formula	symmetry	method	remark	hole eff. mass (directional harmonic avg.) [m0]
Ca1 Hf1 O7 Si2	C2, No. 5	r²SCAN	doubtful	2.543
lanthanum yttrium palladium oxide (LaYPd2O5)	Pm, No. 6	r2SCAN+D3(BJ)-ATM	doubtful	4.173